ordered AcOBr0.25Cl0.75 [I4mm, tetragonal]; MACE-MPA-0 (machine-learned potential); bulk modulus 63 GPa
Sn2Ge4SeTe5 [Pm, monoclinic]; WC; calculated gap between filled and empty levels 0.026 eV
Sn4S3Se2Te3 [P3m1], neutral Sn vacancy (site 2 of 4), 36-atom cell, from the pure elements; r2SCAN (remark: doubtful: it includes the strain energy of another functional's geometry); formation energy 0.30 eV
Al2InAsSb2 [Imm2, orthorhombic], Si incorporated on the Al sublattice (SiAl), site fraction 1/18; HSE06; calculated widest gap near the Fermi level 1.098 eV; calculated gap between filled and empty levels 0.000 eV
Sr3Si2As4 [C2/c, monoclinic]; r2SCAN; shortest distance between two atoms 2.331 Å
La2MgCa [P4/mmm, tetragonal]; AM05; density of states within about 0.4 eV of the Fermi level 1.278 states/eV per atom
In3P2As [P6_3mc, hexagonal], (10-10) surface plane, 3.6 Å thin film; HSE06; electron affinity 3.26 eV
cubic Laves phase YCo2 [Fd-3m], Ca substituting for Y, 1 in 8; BEEF-vdW; density of states within about 0.4 eV of the Fermi level 1.154 states/eV per atom; spin polarisation near the Fermi level -57.33 %; net spin moment of the cell 15.3 μB; largest spin moment on one atom 1.256 μB
WTa2Si2 [P4/mbm, tetragonal], (100) surface plane, 13.1 Å thin film; r²SCAN+SOC (remark: doubtful: it includes the strain energy of another functional's geometry); surface energy 2.48 J/m²
TiNb2Hf2C5 [R3m, rhombohedral]; r2SCAN; lattice constant a 3.193 Å; lattice constant c 39.07 Å
V5NbC4 [P4/m, tetragonal]; HSE06; formation energy -0.37 eV per atom
Fe2Mn5Cr [I4/mmm, tetragonal]; r²SCAN+rVV10 (remark: doubtful: the cell may not be fully relaxed); density of states within about 0.4 eV of the Fermi level 0.950 states/eV per atom
Y4SiPSe2 [P2/m, monoclinic]; HSE06; bulk modulus 79 GPa
bismuth orthoborate (BiBO3) [P2_1/c, monoclinic]; MS-PBEl (remark: doubtful: it includes the strain energy of another functional's geometry); formation energy -1.75 eV per atom
Sn3Pd2RuMg3 [P-62m, hexagonal], (10-10) surface plane, 13.1 Å thin film; vdW-DF2; density of states within about 0.2 eV of the Fermi level 0.552 states/eV per atom
Pt2Cu, (0001) film, about 13 Å thick, with Pd for the outermost Pt; HSE06; work function 5.23 eV
Sn3GeSSe7 [Cm], Sb substituting for Se (site 6 of 7), 1 in 21; r²SCAN+D3(BJ); lattice constant a 13.66 Å; lattice constant b 3.781 Å; lattice constant c 13.22 Å; mean distance from the doped site to its 3 nearest neighbours 2.831 Å; change in volume per atom 0.354 %
Cu2HgSnSe2Te2 [Fmm2], neutral Se-on-Te antisite, 32-atom cell; r2SCAN; density of states within about 0.4 eV of the Fermi level 0.149 states/eV per atom
Sc3Ga2N5 [Immm], (010) surface, 4.4 Å film; HISS (remark: doubtful: it includes the strain energy of another functional's geometry); surface energy 1.06 J/m²
ordered MoReS3.5Se0.5 [Pm, monoclinic], neutral vacant S site (VS) (site 1 of 7), 24-atom supercell, referenced to the pure elements; SevenNet-0 (machine-learned potential) (remark: doubtful: it includes the strain energy of another functional's geometry); formation energy 1.86 eV
Co6PdMn [P-6m2, hexagonal]; optB86b-vdW; calculated band gap 0.00 eV
AlSF [P3m1, trigonal]; PET-MAD-S 1.6+D3(BJ) (machine-learned potential); volume 18.7 Å³ per atom
Ga4CuPt3Y2 [P-4m2, tetragonal], neutral Cu antisite on the Pt site (CuPt) (5-fold site), 30-atom supercell; r2SCAN; density of states within about 0.4 eV of the Fermi level 0.482 states/eV per atom
Ta4ZnGaC2 [P-6m2]; r2SCAN; lattice constant a 3.111 Å; lattice constant c 13.56 Å